[HSE06] ZrSiO4 (space group I41/amd), P on Si's site next to interstitial H, in its lowest form at each charge (remark: not checked against measurements): defect relaxation volume for q = 0 = 0.1 Å3, biaxial strain coefficient of the formation energy, (001) plane, tensile strain positive, charge state q = 0 = 9 meV/%, strain sensitivity of the defect formation energy under [100] uniaxial tensile stress, signed minimum over orientations (q = 0) = -4 meV/%, maximum ∂E_form/∂ε over orientations, uniaxial tension along [100] with lateral relaxation, charge state 0 = 13 meV/%